Simulation summary

r²SCAN+rVV10 run on I-42d CuGaSe2(103) covered by I-42m Cu2CdGeSe4(103) finished: work of separation = 1.28 J/m², shortest distance across = 2.36 Å, interface dipole = -0.569 eV